Computed values

1. (201̄) monoclinic CaSrBa₂Se₄ surface (No. 10), outermost layer half a plane of Ba, subsurface Se, from the bulk band edges: DFT-HSE06 ionisation energy 4.13 eV
2. (311) half-Heusler PtDySb surface, outermost layer half a plane of Pt, subsurface Dy, from the bulk band edges: DFT-HSE06 (remark: 4f levels left out) ionisation energy 2.94 eV
3. (100) tetragonal ZnHgTe₂ surface (No. 115), outermost layer half a plane of ZnTe, subsurface HgTe, from the bulk band edges: DFT-HSE06 ionisation energy 5.53 eV
4. (100) monoclinic Sn₂S₃ surface (No. 11), outermost layer Sn, subsurface S, from the bulk band edges: DFT-HSE06 ionisation energy 4.99 eV; vs observed: Sn2S3 (Pnma): ionisation energy 4.66 eV (single crystal, 300 K, XPS)
5. BeAs2 (C2/c), (110) surface, ending in 2 As over BeAs, from the bulk band edges: DFT-r2SCAN ionisation energy 5.29 eV
6. (101̄1) rhombohedral Nb₆SrK₂Cl₁₈ surface (No. 148), outermost layer Cl, subsurface Sr, from the bulk band edges: DFT-r2SCAN ionisation energy 5.23 eV
7. (112̄0) rhombohedral RuAuF₆ surface (No. 148), outermost layer F, subsurface F, from the bulk band edges: DFT-HSE06 ionisation energy 7.70 eV
8. (010) orthorhombic CdC₁₀N₂H₈I₂ surface (No. 65), outermost layer H₂I, subsurface 2 H, from the bulk band edges: r2SCAN+rVV10 ionisation energy 5.43 eV